Simulation summary

Calculations on a Ga atom (bonded to 4 O at 1.81 to 1.92 Å) in amorphous phase of InGaZnO₄ (3 K/ps quench) (defect-free, quenched sample 3) with r²SCAN with semicore states (remark: such values missed their lab check; a learned potential made the glass) yield a ⁷¹Ga QCC (C_Q) of 18.1 MHz.